Calculated properties

HSE06 predicts that CaSnF6 (Fm-3m) has a calculated minimum direct band gap of 8.098 eV.

DD-r2SCANH predicts that BSe (R3m) (cell parameters taken from BS) has a calculated minimum direct band gap of 4.815 eV.